Simulation summary

## oxygen vacancy near the a-HfO₂/a-In₂O₃ interface, 2.4 Å into the a-In₂O₃ from interface 1
r2SCAN meta-GGA results
remark: one site in one model; shallow levels aren't counted; a lower structure may be missing
stable charge across the gap of amorphous In2O3: 2 e